First-principles data

Within MACE-MPA-0 (machine-learned potential), Bi2 Hf1 P2 Ti3 (space group P3m1, No. 156) is found to have a K0 of 111 GPa.